Simulation summary

LDA predicts that Fe7Pd2 (P-3m1) has a ΔHf of 0.14 eV per atom.
SG4 predicts that tetragonal Pt4Au3Sn (I4/mmm) has a ΔHf of -0.14 eV per atom.
BLYP predicts that monoclinic Zr4TiS5 (C2/m) (remark: doubtful: it includes the strain energy of another functional's geometry) has a ΔHf of -1.45 eV per atom.
SevenNet-0 (machine-learned potential) predicts that rhombohedral TaNbCN (R-3m) has a ΔHf of -0.81 eV per atom.
r2SCAN gives orthorhombic magnesium tantalate (MgTa2O6) (Cmmm) a ΔHf of -3.12 eV per atom.
LDA gives NpCo2Ge2 (I4/mmm) a ΔHf of -0.22 eV per atom.
LDA predicts that tetragonal AuCu8 (I4/mmm) (remark: doubtful: it includes the strain energy of another functional's geometry) has a ΔHf of 0.00 eV per atom.
r2SCAN gives monoclinic PbCd2ZnSe4 (Cm) a ΔHf of -0.66 eV per atom.
r2SCAN predicts that orthorhombic Ba2Cu3O5 (Cmmm) has a ΔHf of -1.63 eV per atom.
PBEsol gives monoclinic SrSnSb2O8 (C2/m) a ΔHf of -1.67 eV per atom.
SevenNet-l3i5 (machine-learned potential) gives tetragonal Al2SiO (I-42d) a ΔHf of -0.95 eV per atom.
r²SCAN+rVV10 gives triclinic Co2NiPd2Al5 (P-1) (remark: doubtful: it includes the strain energy of another functional's geometry) a ΔHf of -0.64 eV per atom.
r2SCAN gives AgCuZnSnTe4 (Aem2) a ΔHf of -0.25 eV per atom.
PBEsol predicts that monoclinic AgNi3Sn3 (Cm) has a ΔHf of -0.17 eV per atom.
HSE06 predicts that orthorhombic Sc3Hf2TaPt6 (Cmmm) has a ΔHf of -1.11 eV per atom.
HSE06+D3(BJ) predicts that triclinic C50H48N6S2 (P-1) (remark: doubtful: it includes the strain energy of another functional's geometry) has a ΔHf of 0.02 eV per atom.
r2SCAN gives YGe2 (P6/mmm) a ΔHf of -0.54 eV per atom.
r2SCAN gives monoclinic RbAuH2S2 (Pm) a ΔHf of -0.43 eV per atom.
PET-OMat-S (machine-learned potential) gives half-Heusler VCoGe a ΔHf of -0.38 eV per atom.
SevenNet-0 (machine-learned potential) predicts that rhombohedral Mn2CrGeS6 (R3) has a ΔHf of -0.47 eV per atom.
r2SCAN gives cubic scandium bismuthide (ScBi) (Pm-3m) a ΔHf of -0.47 eV per atom.
PBEsol gives CaVAsO6 (P312) a ΔHf of -2.16 eV per atom.
LAK predicts that hexagonal Mg4Pt2GaSn (P-6m2) (remark: doubtful: it includes the strain energy of another functional's geometry) has a ΔHf of -0.61 eV per atom.
SevenNet-l3i5 (machine-learned potential) predicts that orthorhombic Fe2NiIrGe8 (Immm) has a ΔHf of -0.06 eV per atom.
HSE06 gives trigonal LaScAg2Cd2P4 (P3m1) a ΔHf of -0.70 eV per atom.
MACE-MPA-0 (machine-learned potential) predicts that Ru3CuAl6 (P3m1) has a ΔHf of -0.45 eV per atom.
MS-PBEl gives tetragonal Sr4Ga2C (I4_1/amd) (remark: doubtful: it includes the strain energy of another functional's geometry) a ΔHf of 0.12 eV per atom.
r2SCAN gives tetragonal HfNiSiAs (P4/nmm) a ΔHf of -0.68 eV per atom.
HSE06 predicts that tetragonal InAl4P4As (I-4) has a ΔHf of -0.63 eV per atom.
PBEsol predicts that Ta4InC2As (P-6m2) has a ΔHf of -0.56 eV per atom.
r²SCAN-L predicts that cubic ScCu5 (F-43m) has a ΔHf of -0.16 eV per atom.
r2SCAN predicts that Cd2LaAuTe4 (P2/m) has a ΔHf of -0.67 eV per atom.